Calculated properties

r2SCAN+rVV10 gives a β-Ga2O3 film (C2/m phase, (010) orientation, free-standing, 10 cation layers) (planes indexed using lattice constants 12.2, 3.0, 5.8 Å, after adsorption of 2 H2O on each face of the 69 Å² cell) (remark: not checked against measurements; sensitive to the arrangement of H) an average bond length d_avg of O coordinated to 2 metal atoms at the surface with lower E_vac of 1.80 Å, a mean Bader (AIM) charge per O atom bonded to 2 cations at the face whose vacuum level lies lower of -1.21 e, an average bond length d_avg of O coordinated to 3 metal atoms at the surface with lower E_vac of 1.94 Å, a mean Bader (AIM) charge per O atom bonded to 3 cations at the face whose vacuum level lies lower of -1.27 e, an average bond length of OH bonded to 1 cation on the surface with the lower vacuum level of 1.82 Å and an average partial charge (Bader) on OH attached to 1 cation on the face where the vacuum level is lower of -0.65 e.

r2SCAN+rVV10 predicts that a freestanding (001)-oriented Hf0.5Zr0.5O2 thin film 3 cation layers thick, cut from the ferroelectric orthorhombic Pca2_1 phase (c as the polar axis, Hf and Zr alternating plane by plane, 1 by 2 supercell of area 53 Å² with 1 O²⁻ shifted to its positive face from its negative face) (remark: not checked against measurements; it may have no barrier to the lower form; only metastable) has an average metal–oxygen bond distance for O bonded to 2 cations at the positively poled surface of 1.97 Å, an average Bader charge of 2-fold coordinated O on the positive polar surface of -1.23 e, an average metal–oxygen bond distance for O bonded to 4 cations at the positively poled surface of 2.25 Å and an average Bader charge of 4-fold coordinated O on the positive polar surface of -1.35 e.